DFT results

With EV93, we obtain for a neutral O_i center in NiMnCa3O6 (R-3c) (44-atom cell) (remark: not the ground state) a total magnetic moment per cell of 19.99 μB and a highest spin moment of any atom of 2.686 μB.